DFT results

formula; space group; case; theory; result; expt.
LaH3O3; P63/m; -; LDA; heat of formation -2.25 eV per atom; formation enthalpy = -345 kcal/mol
HfSSe; #186; two-dimensional structure, layer number N = 1; PBE+D3(BJ); ionization potential 6.49 eV; -